{"formula": "Sr3Al2SnGe", "sg": "Imm2", "case": "neutral Ge-on-Al antisite (next to 1 Al and 2 Ge), 35-atom cell, from the pure elements", "xc": "PET-OMat-S (machine-learned potential)", "formation energy [eV]": -0.2}
{"formula": "InZnCa", "sg": "P-62m", "case": "(10-10) surface plane, 18.8 Å film", "xc": "vdW-DF2", "theoretical energy gap [eV]": 0.0}
{"formula": "In2Ga2B2AsSb5", "sg": "Pmm2", "xc": "DFT (r2SCAN)", "calculated density [g/cm^3]": 5.780, "average nearest-neighbor distance ⟨d_NN⟩ [Å]": 2.424, "cell length a [Å]": 4.130, "unit cell dimension b [Å]": 12.42, "length of lattice vector c [Å]": 6.017, "average distance from B to its 4 nearest neighbors [Å]": 2.363}
{"formula": "α2-AlTi3", "case": "Cu substitutional on Al (Cu_{Al}), 1 in 12", "xc": "DFT (r2SCAN)", "remark": "doubtful: the cells may be in different spin or electronic states, so their differences needn't come from the stated change", "ΔE_sub [eV]": 1.3}